First-principles data

With HISS, we obtain for the tin-vacancy pair (Sn_{Hf}–V_{O}) in monoclinic HfO2 (P21/c) (at the O site with 3 Hf neighbors (average distance 2.08 Å), spin moment 0 μB in the 0 charge state and 1 μB in the -1 charge state) (remark: this method missed its lab check) an acceptor level (−1/0) above Ev of 5.36 eV and an acceptor level (−1/0) below Ec of 1.22 eV.

Calculations on O_S in free-standing puckered monolayer SnS with rev-vdW-DF2 (remark: one charge is never the lowest in HSE06 (negative U); such values missed their lab check) yield an acceptor level (−1/0) above Ev of 1.77 eV, an acceptor level (−1/0) below Ec of -0.27 eV and a Fermi-level position of the 0/-1 charge-state transition, with the vacuum level as zero of -3.02 eV.

With dielectric-dependent range-separated hybrid r2SCAN, we obtain for a vacancy of Se beside a vacancy of Se in the same plane in free-standing monolayer 2H-MoSe2 (remark: such values missed their lab check) a donor level (0/+1) above Ev of -0.07 eV, a donor level (0/+1) below Ec of 2.51 eV, a Fermi-level position of the +1/0 charge-state transition, with the vacuum level as zero of -6.06 eV, an acceptor level (−1/0) above Ev of 1.61 eV, an acceptor level (−1/0) below Ec of 0.83 eV and a Fermi-level position of the 0/-1 charge-state transition, with the vacuum level as zero of -4.38 eV.

With r²SCAN, we obtain for the zinc-vacancy pair (Zn_{Ga}–V_{O}) in InGaZnO4 (P2/m) (ordered cations, at the O site with nearest neighbours 2 Ga + 2 Zn (d_avg = 1.99 Å), spin moment 1 μB in the 0 charge state and 0 μB in the -1 charge state) (remark: one charge is never the lowest (negative U); one charge would lose its carrier to a band; this method missed its lab check) an acceptor level (−1/0) above Ev of 1.88 eV and an acceptor level (−1/0) below Ec of -0.09 eV.

With HISS, we obtain for rhenium incorporated on the gallium sublattice in alpha-GaN (M_tot = 1 μ_B at q = +1, M_tot = 0 μ_B at q = 0) (remark: this method missed its lab check) a donor level (0/+1) above Ev of 3.19 eV and a donor level (0/+1) below Ec of 0.86 eV.

With r²SCAN, we obtain for the oxygen-oxygen pair (O_{i}–O_{i}) in beta-Si3N4 (P63/m) (lowest-energy structure taken separately for each charge) (remark: not checked against measurements) an acceptor level (−1/0) above Ev of 1.33 eV, a d(ET − EV)/dp, 0/-1 level of -5 meV/GPa and a ∂(E_CBM − ε(0/-1))/∂P of 20 meV/GPa.

Calculations on N_O in amorphous In-Zn oxide (In:Zn = 2:1) (O site originally coordinated by three In at 2.09, 2.22 and 2.25 Å and one Zn at 2.47 Å) with HSE06 (remark: a learned potential made the glass; not checked against measurements, and a related check on crystals missed; one site in one model; includes a lasting rearrangement of the glass) yield a transition level (−1/+1) above Ev of 1.93 eV.

Calculations on the nitrogen interstitial in 4H-SiC with DD-RSH-CAM (remark: a lower state may be missing; a charge may not be stable; this method missed its lab check) yield a double donor level (+1/+2) above Ev of 0.28 eV and a double donor level (+1/+2) below Ec of 3.05 eV.